When wurtzite AlN with Mg on 8.33% of the cation sites and Zr on 8.33% of the cation sites ((0001) film at +2% biaxial strain, one quasi-random Al40Mg4Zr4N48 cell) is calculated with LDA (remark: not checked against measurements), the a-axis length is 3.221 Å and the unit-cell dimension along the c axis is 4.874 Å.
When hexagonal PdBi (P63/mmc, hexagonal) (r2SCAN lattice parameters and atomic positions) is calculated with HSE06, the mean Fermi velocity vF is 12.1 ×10⁵ m/s.
We ran RPBE ΔSCF on r²SCAN+rVV10 geometries on a C atom (bonded to 2 H, C and Al; one of 2 alike) of intact adsorbed AlEt3 on clean C54-TiSi2(001) slab (0.64 nm⁻² coverage) (remark: not checked against measurements; the thin slab distorts; the surface is metastable, as it has a lower form) and found that its core-level C 1s binding-energy shift (relative to C bonded to 2 H, C and Al in gaseous AlEt3, after adding the adsorbate-free surface's work function) is -1.96 eV.
When Mg3Ir (P63/mmc) (r2SCAN structure) is calculated with HSE06 + Boltzmann transport with a constant mean free path (remark: the same calculation in r2SCAN missed its lab check), the 295 K ordinary Hall coeff. (low field, B along a, − for electrons, + for holes) is 1.02 ×10⁻¹⁰ m³/C, the normal Hall coefficient at 295 K in a weak magnetic field parallel to c (negative for n-type conduction) is 0.381 ×10⁻¹⁰ m³/C and the direction-averaged initial slope dρ_H/dB of the ordinary Hall resistivity at 295 K (negative if electron-like) is 0.806 ×10⁻¹⁰ m³/C.
We ran rev-vdW-DF2 on NH3 on CoSi(100) with mixed Co/Si termination (1.17 nm² surface supercell) (remark: not checked against measurements) and found that its average binding energy per adsorbate at 0.9 per nm², with negative meaning bound is -1.23 eV, its average binding energy per adsorbate at 3.4 per nm², with negative meaning bound is -1.04 eV and its average binding energy per adsorbate at 5.1 per nm², with negative meaning bound is -0.93 eV.
We ran a collision-limit estimate on ωB97M-V//PBE0-D3(BJ) on the gas-phase reaction SiMe3(CH2Ph) → SiMe3 + CH2Ph (remark: not checked against measurements) and found that its maximum possible log10 k∞ at 200 °C, k∞ in s⁻¹ is -18.4, its maximum possible log10 k∞ at 300 °C, k∞ in s⁻¹ is -11.7 and its maximum possible log10 k∞ at 400 °C, k∞ in s⁻¹ is -7.0.
When tin replacing hafnium (SnHf) in monoclinic hafnium oxide (total magnetic moment 1 μB for q = -1 and 0 μB for q = -2) is calculated with DD-r²SCAN (remark: one charge is never the lowest (negative U)), the (1-/2-) thermodynamic transition level above the valence band edge is 4.89 eV and the (1-/2-) thermodynamic transition level below the conduction band edge is 1.69 eV.
We ran HSE06 on r²SCAN+rVV10 geometries on ZrO2 (polar orthorhombic, Pca2_1) co-doped with Y on 12.5% and Ce on 6.25% of cation sites, with charge-compensating vacancies on 3.12% of the O sublattice (stress-free, single Zr26Y4Ce2O62 special quasirandom structure, lowest-barrier path found without constraints for polarization reversal in 32 formula units) (remark: not checked against measurements; the polar phase is strongly distorted) and found that its polarisation switching barrier is 8.1 meV per formula unit.
We ran ωB97X-D3(BJ) on gaseous WOBr3⁻ (triplet, anion of: tribromooxotungsten) and found that its energy of zero-point vibrations is 0.138 eV, its lowest harmonic frequency is 28 cm^-1 and its ω_max (harmonic) is 1010 cm^-1.
We ran r²SCAN ΔSCF on HSE06 geometries on an O atom (bonded to 1 N at 1.49 Å, 1 Ga at 1.91 Å and 1 Zn at 2.19 Å; bonded to the added N; 6.0 Å into the amorphous InGa3Zn2O8 from the interface) at an O vacancy with added N (charge +1; 6.7 Å into the amorphous InGa3Zn2O8 from the interface) in a stack of all-amorphous HfO2-on-InGa3Zn2O8 stack (remark: atoms' shifts narrowly missed their lab check; one small model of the interface; includes a wider rearrangement of the stack) and found that its O 1s core-electron binding energy shift (ΔCEBE), zeroed at the interior average of the amorphous InGa3Zn2O8 film without the defect is 2.02 eV.
We ran dielectric-dependent r²SCAN hybrid on r²SCAN geometries on interstitial N at the 90° Shockley partial in Si (Fd-3m) (Burgers vector 1/6⟨112⟩, line along ⟨110⟩, glide plane (111), core structure: glide set, with the double-period reconstruction, one defect per 15.4 Å of line) (remark: the same calculation in r2SCAN missed its lab check) and found that its dislocation binding energy of the defect with charge 0, positive if attractive is 1.76 eV.
We ran ωB97M-V//ωB97X-D3(BJ) on the gas-phase dissociation SbH2Cl⁺ (rearranged) → SbH2⁺ + Cl (remark: not checked against measurements) and found that its fragmentation energy at 0 K is 2.74 eV.
When O on N's site next to O on N's site in wurtzite AlN (P63mc) (charge 0) is calculated with r2SCAN (remark: such values missed their lab check), the initial-state ΔEB(N 1s), defective minus perfect crystal, for a single atom 2.6 Å from the defect centre (lower signed value of 2 site types there) is -0.21 eV, the N 1s BE(defective) − BE(pristine), initial state only, single atom, higher-valued of 2 kinds of site at 2.6 Å from the defect centre is -0.06 eV, the initial-state ΔBE(N 1s) vs. defect-free crystal (single atom at r = 2.9 Å from defect center) is 0.09 eV, the initial-state ΔBE(N 1s) vs. defect-free crystal (single atom at r = 3.5 Å from defect center) is -0.12 eV, the initial-state ΔBE(N 1s) vs. defect-free crystal (single atom at r = 3.6 Å from defect center) is 0.00 eV and the initial-state ΔBE(N 1s) vs. defect-free crystal (single atom at r = 3.7 Å from defect center) is 0.08 eV.
We ran r²SCAN with spin–orbit coupling + Boltzmann transport with a constant relaxation time on tetragonal CaPtAs (I41md, tetragonal) (r2SCAN lattice parameters and atomic positions) (remark: the same calculation in r2SCAN missed its lab check on Hall coefficients for a constant mean free path; a component's sign depends on the scattering that is assumed; so anisotropic that a polycrystal's value can lie far from the mean) and found that its 295 K ordinary Hall coeff. (low field, B along a, − for electrons, + for holes) is 5.69 ×10⁻¹⁰ m³/C, its normal Hall coefficient at 295 K in a weak magnetic field parallel to c (negative for n-type conduction) is -0.442 ×10⁻¹⁰ m³/C and its direction-averaged initial slope dρ_H/dB of the ordinary Hall resistivity at 295 K (negative if electron-like) is 3.65 ×10⁻¹⁰ m³/C.
We ran r2SCAN on an O atom (bonded to 4 Zn; to 1 Ga and 3 Zn without the defect; 2.65 Å from the defect) at an O vacancy (charge +2; the missing O was bonded to 1 Ga and 3 Zn; nearest metals Zn at 2.0 Å, Zn at 2.5 Å, Zn at 2.7 Å, Ga at 2.8 Å and Ga at 3.1 Å) in amorphous In-Ga-Zn-O (In:Ga:Zn = 1:3:6) (remark: not checked against measurements; a learned potential made the glass; includes a lasting rearrangement of the glass; without the cell's charged background, about 0.2 eV higher per unit of positive charge; with the core hole its sign may differ) and found that its O 1s XPS binding energy shift (initial-state approximation) referenced to the mean of all O sites in the defect-free film is -0.07 eV and its initial-state contribution to the O 1s binding energy shift, referenced to the same atom with no defect present is -0.58 eV.
We ran r²SCAN on HSE06 geometries on antimony replacing zirconium (SbZr) in monoclinic zirconia (charge 0, spin 1/2, about C1 symmetry, nucleus: O with 3 Zr at 2.15 to 2.27 Å and 1 Sb at 2.28 Å, 2.28 Å from the atom with the most spin) (remark: this charge is never the stable one; in a test radical the isotropic part was over 25% off the all-electron value) and found that its Fermi contact hyperfine coupling a_iso of ¹⁷O is -45.6 MHz and its ¹⁷O axial hyperfine parameter b with A∥ = a + 2b is -8.69 MHz.